Computed values

conversion of adsorbed CH₂CCH and adsorbed oxygen into adsorbed CHCCH and adsorbed OH on Ir(100); rev-vdW-DF2; length of the breaking C-H bond in the transition state: 1.53 angstrom; dTS(H-O), forming bond: 1.10 angstrom; abs(ν_imag) at the TS, rigid slab: 659 cm⁻¹; q_Bader(ads) at the TS: -0.95 e; zero-point energy contribution to the forward activation barrier: -0.15 eV
AlN (aluminum nitride), point defect Ru_Al, charge -1, spin 1, about C3v symmetry, nucleus: N with 3 Al at 1.86 Å and 1 Ru at 2.13 Å, 2.13 Å from the atom with the most spin; DFT-HSE06 (remark: the ground state is unsure); ¹⁴N isotropic hyperfine coupling constant: -1.66 MHz; ¹⁴N anisotropic hyperfine constant b (A∥ = a + 2b): -0.70 MHz; ¹⁴N NQCC: 1.73 MHz; η_EFG: 0.00; net spin within the atom's Voronoi cell: 0.009 electrons; PAW-sphere s spin population of the atom: -0.001 electrons
amorphous InGaZnO_x (In/Ga/Zn molar ratio 3/1/2), O atom (neighbours In at 2.06 Å (which has 6 O), Zn at 2.12 Å (5 O), Zn at 2.17 Å (5 O), In at 2.19 Å (4 O); H at 2.17 Å; 2.17 Å from the defect) at an O vacancy with one H 2.3 Å away (charge -1; as H on metal; the missing O was bonded to 3 In and 1 Ga; the metals nearest to the vacant site are Ga at 1.8 Å, In at 2.1 Å, In at 2.3 Å, In at 2.7 Å and Zn at 3.0 Å); HSE06 ΔSCF on r²SCAN geometries (remark: not checked against measurements; a learned potential made the glass; the structure isn't a minimum in HSE06; it may ionize in a larger cell; metals trap two of the electrons, and in HSE06 such forms are almost never as stable as charge +1; without the cell's charged background, about 0.2 eV higher per unit of positive charge); XPS chemical shift ΔEb of the O 1s level relative to its mean in the defect-free film: -1.01 eV
cubic indium sesquioxide, N_O-Al_In associate, charge 0, C1 symmetry, local vibrational mode: the 3rd highest of 3, in a phonon gap; DFT-r2SCAN; angle of the mode eigenvector to a ⟨111⟩ axis at the defect's aluminum atom: 18 deg
amorphous InGaZnO_x (In/Ga/Zn molar ratio 3/1/1), O atom (bonded to 3 In and 1 Ga; 2.88 Å from the defect) at an O vacancy (charge 0; the missing O was bonded to 3 In; nearest metals In at 1.7 Å, In at 1.9 Å, In at 2.0 Å, In at 3.6 Å and Zn at 3.7 Å); DFT-r2SCAN (remark: such values missed their lab check; a learned potential made the glass); NQCC C_Q for ¹⁷O: 3.52 MHz; quadrupolar asymmetry: 0.30
C (Fd-3m), B on C's site next to a vacancy of C, net spin 1 μB at charge -2 and 0 μB at charge -3; DFT-HSE06 (remark: the pair isn't bound at some charges; an unsure charge correction; such values missed their lab check); PL FWHM (0 K, hole capture, initial charge -3): 0.26 eV
TaCl₅* + H* → TaCl₄* + HCl* on Si-terminated TaSi₂(101̄2) with a H precoverage of 13.8 per nm², 1.53 nm² cell; harmonic transition-state theory on optB88-vdW//rev-vdW-DF2 (remark: the same calculation in rev-vdW-DF2 missed its lab check on clean surfaces' barriers; the surface itself rearranges; the layer rearranges into a higher form than its reference, and a lower one may exist; the barrier may be too low, as DFT didn't follow the whole path; DFT didn't follow the whole path; may be too fast, as any rise to the separated fragments isn't counted); log10(kf/s⁻¹) at 200 °C, per site at unit coverages: -7.2; log10(kf/s⁻¹) at 300 °C, per site at unit coverages: -3.6; log10(kf/s⁻¹) at 400 °C, per site at unit coverages: -1.1
H-covered GaN(0001) surface, reaction B(C2H5)3(g) + H* → B(C2H5)2* + C2H6(g) (exchange with a surface group; the molecule's C atom bonds to the surface group's H atom, and the rest of the molecule stays on the surface) at a surface Ga atom, H on three top atoms in four, 1.05 nm² cell; RPBE//r²SCAN+rVV10 (remark: not checked against measurements); E_ads of the unreacted molecule (negative = bound): 0.46 eV; ΔE_rxn from the separated reactants to the separated products: 0.69 eV; reaction energy to the adsorbed product state, referenced to the separated reactants, before desorption: 1.03 eV; desorption energy E_des (gaseous product): -0.34 eV
Ru (ruthenium metal) (P6₃/mmc), (0001) cleavage through a layer of substitutional Cu on Ru sites, 7.9 Cu per nm² or 1 per 2 primitive cells of the plane, neutral cell, cut between atomic planes 2.13 Å apart; DFT-r2SCAN (remark: not checked against measurements; r2SCAN probably overstates the clean faces' magnetism); change in rigid work of separation per Cu atom relative to the pure crystal: -0.88 eV; maximum traction under rigid separation: 32.9 GPa; relative change in peak traction with respect to the pure crystal: -16.9 %
hexagonal lanthanum(III) oxide, point defect N_O, net spin 1 μB at charge 0 and 0 μB at charge -1; DD-r²SCAN (remark: such values missed their lab check); Franck–Condon energy EFC in final charge state 0, from the ground-state geometry of initial charge state -1: 0.88 eV; SHR in charge state 0, from the geometry of charge state -1: 28; accepting-mode phonon energy ħΩ for charge state 0, along the 0/-1 configuration coordinate: 25 meV; Franck–Condon energy EFC in final charge state -1, from the ground-state geometry of initial charge state 0: 0.90 eV; SHR in charge state -1, from the geometry of charge state 0: 28; accepting-mode phonon energy ħΩ for charge state -1, along the 0/-1 configuration coordinate: 25 meV
beta-silicon nitride, point defect Taᵢ, net spin 2 μB at charge +3 and 3 μB at charge +2; DD-r²SCAN + one-dimensional multiphonon theory with HSE06 coupling (remark: the repulsion is overstated; such values missed their lab check badly, and real capture can be far faster); direct multiphonon hole capture cross-section at room temperature, charge state +2: 5.3e-24 cm²
amorphous Ga-Zn oxide (Ga:Zn = 5:1), Ga atom (bonded to 5 O; 3.73 Å from the defect) at an O vacancy holding one H (charge +1; as H on metal; the missing O was bonded to 3 Ga; nearest metals Ga at 1.8 Å, Ga at 1.8 Å, Ga at 2.0 Å, Zn at 2.9 Å and Ga at 3.0 Å); DFT-r2SCAN (remark: such values missed their lab check; a learned potential made the glass); ⁷¹Ga quadrupole coupling constant (C_Q): -17.3 MHz; quadrupolar asymmetry: 0.71